Simulation summary

BaLaIr<sub>2</sub>Ge<sub>6</sub> [Amm2]
functional: optPBE-vdW
density of states within about 0.2 eV of the Fermi energy: 0.357 states/eV per atom

Sc<sub>5</sub>Co<sub>4</sub>Ni [P4/mmm], under uniaxial strain of +2.4% in the [100] direction
functional: HISS
density of states within about 0.2 eV of the Fermi energy: 0.319 states/eV per atom
spin polarization near the Fermi level: 18.02 %
maximum local spin moment: 1.585 Bohr magnetons
energy difference ΔE with respect to the unstrained lattice: 4.661 meV/atom
σ (uniaxial, tension positive): 3.584 GPa